DFT results

rearranged form of amorphous SiO2 with F, one impact of a neutral 35 eV Ar atom, incident along the normal, on a line that passes 0.56 Å from F 1.4 Å below the top and 0.92 Å from Si 2.3 Å below the top, slab at 0 K by r2SCAN molecular dynamics (remark: the total energy wasn't well conserved; one trajectory, not a mean; a learned potential made the glass) -> maximum O recoil energy in the slab 13.91 eV, maximum Si recoil energy in the slab 2.42 eV, maximum F recoil energy in the slab 20.68 eV